{"compound": "monoclinic In3GaN4", "space_group": "Cm, #8", "method": "DFT (r2SCAN)", "slope of the CB edge energy vs. temperature at T = 300 K in a fixed cell [meV/K]": -0.06, "conduction band edge shift due to zero-point motion in a fixed cell [meV]": -28, "CBM renormalization at 300 K without thermal expansion [meV]": -39}